{"formula": "CH₂ICH(a) → CH₂CH(a) + I(a) on the W(110) facet", "xc": "harmonic transition-state theory on optB88-vdW//rev-vdW-DF2", "remark": "the same calculation in rev-vdW-DF2 missed its lab check on barriers; the saddle is mainly another motion than the bond's breaking", "log₁₀ of the forward rate constant kf (s⁻¹) at 200 °C": 12.0, "log₁₀ of the forward rate constant kf (s⁻¹) at 300 °C": 12.1, "log₁₀ of the forward rate constant kf (s⁻¹) at 400 °C": 12.1, "log10 of the reverse rate constant in s⁻¹ at 300 °C, per site at unit coverages": -8.8}
{"formula": "fluorinated hexagonal La2O3(0001), with 15.0 F per nm²", "case": "band of the antisymmetric La-O stretch of O bonded to three La (one mode per cell), 1.2 nm² cell", "xc": "rev-vdW-DF2", "remark": "such values missed their lab check in r2SCAN+rVV10; one of several forms of this termination", "harmonic vibrational wavenumber ν̃ [cm⁻¹]": 475}
{"formula": "•As≡Ga3 dangling bond with an added H, near the interface of HfO₂ on GaAs(110)", "case": "GaAs side of interface 2, the lower (110) face of GaAs against HfO₂, 1.1 Å in", "xc": "r2SCAN", "remark": "one site in one model; one charge is only metastable; a lower structure may be missing; the passivant doesn't stay bonded at the defect; the defect moves or rebonds away from this site; a nearby site is lower; a lower state of another sort isn't counted; includes a wider rearrangement of the stack; its depth differs with its charge; the same calculation in HSE06 missed its lab check", "-1/-2 CTL relative to the GaAs VBM [eV]": 1.06}
{"formula": "H diffusion along the Σ11 (113)[1-10] symmetric tilt grain boundary in fcc Au", "xc": "PBEsol", "remark": "the same calculation in r2SCAN missed its lab check", "E(substitutional H) − E(most stable H state there) [eV]": 0.44, "relative energy of interstitial H, referenced to the most stable H state there [eV]": 0.00}